Computed values

K2TaNb5O16 (P1) by PBEsol (remark: doubtful: the cell isn't fully relaxed) → lowest optical phonon at the zone centre (negative if imaginary) 64.70 cm⁻¹, mean electronic relative permittivity 5.293, long-wavelength refractive index (mean over directions) 2.301